Calculations on the H_i-Cl_C complex in 4H-SiC (4H polytype, charge -1, spin 1/2, on the hexagonal site of C, about C1 symmetry, nucleus: Cl with 3 Si at 2.15 to 2.47 Å, part of the defect, 2.47 Å from the atom with the most spin) with PBEsol on HSE06 geometries yield a quadrupolar coupling constant CQ of chlorine-35 of -17.7 MHz and a net unpaired spin inside the atomic Voronoi polyhedron of 0.019 electrons.

Calculations on the Cl_i-S_Si complex in diamond cubic Si (space group Fd-3m, cubic) (charge 0, spin 1/2, about Cs symmetry, nucleus: Cl with 1 Si at 2.09 Å, part of the defect, 2.76 Å from the atom with the most spin) with PBEsol on HSE06 geometries yield a quadrupolar coupling constant CQ of chlorine-35 of -35.6 MHz and a net unpaired spin inside the atomic Voronoi polyhedron of 0.024 electrons.